Task: estimate the SOGGA result for BFePt2 [Pnma] (using the FeCo2B cell parameters).
Answer: calculated bandgap energy 0.00 eV

Task: estimate the PET-OMat-S (machine-learned potential) result for rock-salt YSe [Fm-3m].
Answer: polycrystalline longitudinal sound velocity 4.095 km s⁻¹, shear sound speed (polycrystalline) 1.713 km s⁻¹ and Debye temperature derived from elastic moduli 200.0 K